LAK predicts that BaIrO₆Rh (P312) (under an applied pressure of 8 GPa) (remark: doubtful: the average over energy may be far from the value at the Fermi level itself, and can even change the other way) has a N(E) within ~0.2 eV of EF of 0.363 states/eV per atom. MACE-MPA-0+D3(BJ) (machine-learned potential) gives GeI₃ (R3̄) an average volume per atom of 41.2 Å^3/atom. optB88-vdW gives Nb₂ReS₄Se₂ (P3m1) a N(E) within ~0.2 eV of EF of 0.872 states/eV per atom and a largest local spin magnetic moment μ_spin of 0.195 Bohr magnetons. AM05 gives In₂Ru (Fddd) (remark: doubtful: it includes the strain energy of another functional's geometry) a heat of formation of 0.04 eV atom⁻¹. DFT (PBEsol) predicts that Mg₂S₄Sn (I4̄2m) has a conduction-band effective mass of 0.33 m₀. r2SCAN meta-GGA gives CoCu₅Ni₂ (C2/m) an average volume per atom of 11.2 Å^3/atom. DFT-LDA predicts that H₂Mn₂O₃ (P3̄m1) (constrained to the H₂Zn₂O₃ lattice) has a calculated band gap of 0.00 eV. DFT-LDA gives CaPbSeS (P4mm) (remark: doubtful: it includes the strain energy of another functional's geometry) a heat of formation of -1.37 eV atom⁻¹. r2SCAN+D3(BJ) predicts that Mn₂O₈Sr (P3̄m1) has an average volume per atom of 15.2 Å^3/atom. PBEsol+D3 predicts that AsBrSe (P6₃mc) has an elastic stiffness coefficient c13 of 17.93 GPa, an elastic stiffness coefficient c33 of 43.78 GPa, an elastic stiffness coefficient c44 of 15.61 GPa and a ν_VRH of 0.261. r2SCAN meta-GGA gives Ag₂BiGaS₄ (I4̄2m) a calculated density of 5.264 g/cm^3, an average distance from each atom to its closest neighbor of 2.409 angstrom, a lattice parameter a of 5.835 angstrom, a lattice constant c of 11.54 angstrom and a ⟨dNN⟩ (Bi site, 4-fold coordination) of 2.723 angstrom. r2SCAN-L gives Au₂CuIn (P4/mmm) (remark: doubtful: it includes the strain energy of another functional's geometry) an E − E(Pmmn) of 26.30 meV/atom. r2SCAN meta-GGA predicts that AgF₃Hg (Pm3̄m) has a heat of formation of -1.17 eV atom⁻¹. r2SCAN meta-GGA gives AgMoNi₂ (P4/mmm) a heat of formation of 0.14 eV atom⁻¹. HSE12s gives S₂ScSr (R3̄m) an average volume per atom of 21.5 Å^3/atom. DFT (PBEsol) gives Cu₃Ni₅ (Cmmm) a heat of formation of 0.04 eV atom⁻¹.